Ga2TeS (R3m) was studied in PET-MAD-S 1.6 (machine-learned potential) (remark: doubtful: it relaxed to a cell whose proportions differ from the given one's by over 8%), where its formation energy equals -0.24 eV/atom.

Sr$_{2}$Si$_{3}$Al (P-6m2, #187) was studied in PBEsol, where its formation energy equals -0.40 eV/atom.

Within r2SCAN+D3(BJ)-ATM, Hg5S3Te2 (R3m) (remark: doubtful: it includes the strain energy of another functional's geometry) is found to have a formation energy of -0.19 eV/atom.

CaMgGe$_{2}$Al (I-4m2, #119) was studied in MACE-MPA-0 (machine-learned potential), where its formation energy equals -0.36 eV/atom.

Within HSE06, Au$_{2}$MoNb$_{2}$ (I4/mmm, #139) is found to have a formation energy of -0.19 eV/atom.

LiCa2NS (P4/mmm) was studied in WC, where its formation energy equals -1.31 eV/atom.

Ti$_{2}$WTaC$_{4}$ (P3m1, #156) was studied in HSE06 (remark: doubtful: it includes the strain energy of another functional's geometry), where its formation energy equals -0.24 eV/atom.

Sc$_{2}$AsO (R-3m, #166) was studied in HSE06 (remark: doubtful: it includes the strain energy of another functional's geometry), where its formation energy equals -2.04 eV/atom.

BiPd$_{3}$ (Pmmn, #59) was studied in BLYP (remark: doubtful: it includes the strain energy of another functional's geometry), where its formation energy equals -0.10 eV/atom.

ScRb$_{3}$Cl$_{6}$ (R-3, #148) was studied in PBEsol, where its formation energy equals -2.13 eV/atom.

TiRuTe (F-43m) was studied in RPA@r2SCAN, where its formation energy equals -0.61 eV/atom.

Au2In (I4/mcm) was studied in MS-PBEl (remark: doubtful: it includes the strain energy of another functional's geometry), where its formation energy equals -0.16 eV/atom.

CoRuSc$_{2}$ (Fm-3m, #225) was studied in PBEsol, where its formation energy equals -0.45 eV/atom.

HgMg$_{6}$S$_{6}$Se (R3m, #160) was studied in PET-OMat-S (machine-learned potential), where its formation energy equals -1.21 eV/atom.

NaC$_{2}$Se$_{2}$ (C2/m, #12) was studied in r2SCAN, where its formation energy equals 0.03 eV/atom.

SiSeS (P2$_{1}$, #4) was studied in LDA (remark: doubtful: it includes the strain energy of another functional's geometry), where its formation energy equals -0.55 eV/atom.

Cd$_{2}$GeSe$_{4}$ (I-42m, #121) was studied in LDA, where its formation energy equals -0.40 eV/atom.

Mg2GeO4 (I-42m) was studied in HSE06, where its formation energy equals -2.33 eV/atom.

In2Al2AsBi3 (P-4m2) was studied in TM, where its formation energy equals 0.10 eV/atom.

Within HSE06, Pd$_{2}$LaMg (R-3m, #166) (remark: doubtful: it includes the strain energy of another functional's geometry) is found to have a formation energy of -0.90 eV/atom.

VTaTi$_{2}$C$_{4}$ (P2/m, #10) was studied in r2SCAN, where its formation energy equals -0.88 eV/atom.

Within LDA, Mg$_{2}$Ge$_{2}$P$_{3}$N (C2, #5) (remark: doubtful: it includes the strain energy of another functional's geometry) is found to have a formation energy of -0.38 eV/atom.

BaSeBr (Immm, #71) was studied in PBEsol+D3(BJ) (remark: doubtful: it includes the strain energy of another functional's geometry), where its formation energy equals -1.93 eV/atom.

Hf2Ta3VC6 (P3m1) was studied in r2SCAN, where its formation energy equals -0.85 eV/atom.

Within PBEsol, AlRb$_{3}$H$_{6}$ (Fm-3m, #225) is found to have a formation energy of -0.23 eV/atom.

AlSc$_{4}$Mg$_{3}$ (P4/mmm, #123) was studied in MACE-MPA-0 (machine-learned potential), where its formation energy equals -0.15 eV/atom.

Within rVV10, monoclinic GaTe (C2/m, #12) is found to have a formation energy of -0.34 eV/atom. Measurements on it find a formation enthalpy of -78 kJ/mol (298 K, calorimetry).

Within r2SCAN, BeTe (P4$_{2}$/mnm, #136) is found to have a formation energy of -0.40 eV/atom.

InPt$_{2}$Mg (Cmcm, #63) was studied in r2SCAN, where its formation energy equals -0.74 eV/atom.

GaPdMg (P-6m2, #187) was studied in HSE06, where its formation energy equals -0.66 eV/atom.

Within LDA, GaCuSe$_{2}$ (P4$_{2}$/m, #84) is found to have a formation energy of -0.25 eV/atom. Measurements on GaCuSe2 (I-42d) find a formation enthalpy of -316.6 kJ/mol.

Within r2SCAN, SnSrO$_{3}$ (R-3, #148) is found to have a formation energy of -2.42 eV/atom.